Computed values

dissociation of adsorbed HCN into CN* and H* on Si-terminated TaSi<sub>2</sub>(10-12)
functional: optB88-vdW//rev-vdW-DF2
remark: the same calculation in rev-vdW-DF2 missed its lab check; the surface itself rearranges
activation energy from the adsorbed reactant: 1.10 eV
E<sub>TS</sub> relative to the gas-phase reactant: -0.93 eV

the reaction AlH(CH3)I* → Al(CH3)I* + H* on Al-terminated Al3Ti(110)
functional: rev-vdW-DF2
remark: this method missed its lab check
activation energy from the adsorbed reactant: 0.37 eV
E<sub>TS</sub> relative to the gas-phase reactant: -1.57 eV

reaction Ir(EtCp)(cod)* → Ir(cod)* + (EtCp)* on Si-terminated IrSi(011) (axes b < a < c), cod: 1,5-cyclooctadiene
functional: rev-vdW-DF2
remark: this method missed its lab check; the barrier may be far too high, as the path may not begin at the reactant's lowest pose; DFT didn't follow the whole path
activation energy from the adsorbed reactant: 1.09 eV
E<sub>TS</sub> relative to the gas-phase reactant: -0.29 eV

CH<sub>3</sub>C(C)CH* dissociation into CH<sub>3</sub>CC* and CH* on Ru(10-11)
functional: r2SCAN+rVV10//rev-vdW-DF2
remark: the same calculation in rev-vdW-DF2 missed its lab check
activation energy from the adsorbed reactant: 0.63 eV

CH<sub>2</sub>C* dissociation into CH<sub>2</sub>* and C* on Cu(111)
functional: optB88-vdW//rev-vdW-DF2
remark: the same calculation in rev-vdW-DF2 missed its lab check
activation energy from the adsorbed reactant: 2.66 eV

CHCHCHCCCHO* dissociation to CCHCHCCCHO* + H* at the (211) surface of iridium
functional: optB88-vdW//rev-vdW-DF2
remark: the same calculation in rev-vdW-DF2 missed its lab check
activation energy from the adsorbed reactant: 0.61 eV

CH<sub>3</sub>CH(a) → CH<sub>3</sub>C(a) + H(a) on RhAl(110)-Al/Rh
functional: optB88-vdW//rev-vdW-DF2
remark: the same calculation in rev-vdW-DF2 missed its lab check
activation energy from the adsorbed reactant: 0.56 eV

dissociation of adsorbed Ta(HBr)(NH<sub>2</sub>) to adsorbed Ta(NH<sub>2</sub>) and HBr on N-terminated ε-TaN(10-11)
functional: rev-vdW-DF2
remark: this method missed its lab check
activation energy from the adsorbed reactant: 0.48 eV